Simulation summary

When a surface Si atom (bonded to 3 Si; 0.7 Å below the surface's top heavy atom; one of 3 alike) of bare Si(111), with adatoms and rest atoms (2×2) is calculated with r²SCAN on r²SCAN+rVV10 geometries (remark: the real surface's full reconstruction is left out), the ground-state Bader charge of Si is 0.30 e and the Bader charge on Si in the core-hole state, including the charge of the hole is -1.09 e.

We ran r²SCAN on r²SCAN+rVV10 geometries on a surface Si atom (bonded to 3 N, and to N of the adsorbate; 0.3 Å below the adsorbate-free surface's top heavy atom) beside reacted SiMe3(NMe2) (split into C4H11NSi (on N and Si), H (on N) and CH3 (on Si)) on clean β-Si₃N₄(0001) slab (coverage 0.67 per nm²) (remark: the surface is metastable, as it has a lower form; other products may be lower) and found that its ground-state Bader charge of Si is 3.06 e and its Bader charge on Si in the core-hole state, including the charge of the hole is 2.99 e.

We ran DFT (r2SCAN) on As on O's site in alpha-quartz SiO2 (P3221) (charge -1, atom: Si with 3 O at 1.64 to 1.66 Å and 1 As at 2.19 Å, 2.2 Å from the defect) and found that its ground-state Bader charge of Si is 2.81 e and its change in Si Bader charge relative to the perfect crystal is -0.42 e.